Calculated properties

Compound  Symmetry  Theory  Remark  Result
orthorhombic lanthanum tungsten nitride  Cmcm  DFT-PBEsol  doubtful  hole mass (harmonic mean over directions) 1.127 m_e
CaCdO2  Pnma  DFT (LDA)  -  hole mass (harmonic mean over directions) 1.384 m_e
Ba2Al2Se5  P-3m1  rVV10  doubtful  hole mass (harmonic mean over directions) 0.761 m_e
tetragonal gallium orthoniobate  I-4  DFT-PBEsol  doubtful  hole mass (harmonic mean over directions) 3.825 m_e
Li2BeSiSe4  I-4  DFT-PBEsol  -  hole mass (harmonic mean over directions) 0.452 m_e; shear modulus (Hill average) 19.72 GPa; Young's modulus (Hill average) 51.38 GPa; elastic constant C11 67.67 GPa; elastic constant C12 25.07 GPa
monoclinic HgNa<sub>2</sub>SiS<sub>3</sub>Te  Cm  DFT-r2SCAN  -  hole mass (harmonic mean over directions) 1.033 m_e
monoclinic InAlSSe<sub>2</sub>  Cc  DFT-r2SCAN  -  hole mass (harmonic mean over directions) 1.321 m_e; highest zone-centre vibration of the computed cell 482.8 cm⁻¹
cubic RbCsSe  F-43m  DFT-r2SCAN  doubtful  hole mass (harmonic mean over directions) 2.355 m_e